DFT results

Task: estimate the r2SCAN meta-GGA result for SrCaBiSbO₆ (space group P222).
Answer: electric field gradient (EFG) Vzz at bismuth nuclei 3.77 ×10²¹ V/m², quadrupole asymmetry parameter for bismuth 0.73, modulus of the bismuth nuclear quadrupole coupling e²Qq/h 38.4 MHz, highest Bi NQR frequency 6.12 MHz, electric field gradient (EFG) Vzz at antimony nuclei 0.93 ×10²¹ V/m² and quadrupole asymmetry parameter for antimony 0.63